gas-phase reaction Al(CH3CH(CH3)O)(CH3)2 + SiH3NHSiH3 → Al(N(SiH3)2)(CH3)2 + CH3CH(CH3)OH, second reactant: a molecular model of an imide bridge; surface modeled: silicon nitride / ωB97M-V//ωB97X-D3(BJ) (remark: not checked against measurements) / reaction Gibbs energy ΔrG at 400 °C and 1 bar: 39.2 kJ/mol